DFT results

compound, symmetry, case, theory, remark, result
orthorhombic Co₂Pd₆Ni, "Fmmm, no. 69", under biaxial strain of -1.5% in the (001) plane, PBEsol+DMFT, -, largest lasting moment of a d shell in the paramagnet 1.892 μB; largest instantaneous moment of a d shell 2.007 μB
monoclinic SrCo₂NiF₈, "P2/m, no. 10", -, DFT-PBEsol, not the ground state; doubtful: the gap is so narrow that the bands may be inverted, mean electron mass 2.67 electron masses
monoclinic Mn₂Ru₅RhGa₄, "Cm, no. 8", under biaxial strain of +1% in the (010) plane, DFT-r2SCAN, not the ground state, net moment 0.48 μB per atom
monoclinic Sc₂ZrNiCu₂Ga₃, "Cm, no. 8", -, SevenNet-0 (machine-learned potential), -, volume 16.3 Å³ per atom